DFT results

Compound  Space group  Case  Functional  Remark  Result
ZnBiAsSe  R3m, rhombohedral  -  LAK  -  theoretical band gap 0.5 eV
Cr5MoSi2  P-4m2, tetragonal  -  hybrid DFT (HSE06)  -  atomic volume 12 Å³/atom
β-Sn  I41/amd  +1% uniaxial strain along [100]  hybrid DFT (HSE06)  -  DOS within ~0.2 eV of EF 0.416 states/eV per atom; Fermi-surface average of vF 14.32 10⁵ m/s; energy difference ΔE with respect to the unstrained lattice 0.751 meV per atom; axial stress under uniaxial loading (tensile positive) 0.658 GPa
B19 WIr  Pmma  -0.75% biaxial strain in the (010) plane  SevenNet-0 (machine-learned potential)  -  energy difference ΔE with respect to the unstrained lattice 2.271 meV per atom; mean in-plane normal stress in the tension-positive convention -3.052 GPa
chalcopyrite BeSiN2  -  -  DFT-PBEsol  without LO-TO splitting  ω_max(Γ) 881 cm⁻¹
Ca4NPTe  Cmcm, orthorhombic  -  hybrid DFT (HSE06)  -  theoretical band gap 1.5 eV
RuPd5  P-62m, hexagonal  [11-20] axis strained uniaxially by -1.5%  DFT (r2SCAN)  -  theoretical band gap 0.0 eV
SnGeBi2Se5  R3m, rhombohedral  -  DFT (LDA)  -  heat of formation -0.3 eV per atom
Sc3Ni2Ga  P4/mmm, tetragonal  -  DFT-PBEsol  -  DOS within ~0.2 eV of EF 0.665 states/eV per atom; G_VRH 49.19 GPa; modulus of elasticity (Hill average) 127.8 GPa; C11 161.4 GPa; C12 81.47 GPa; C13 80.23 GPa
Sc3GaN  P6_3/mmc, hexagonal  -  r2SCAN+D3(BJ)  -  heat of formation -1.2 eV per atom
Na2CN2  C2/m, monoclinic  -  HISS+SOC  -  theoretical lowest direct band-gap energy E_dir 5.383 eV
Sr2IrPdN2  Pmmm, orthorhombic  -  DFT-PBEsol  -  compression modulus 109 GPa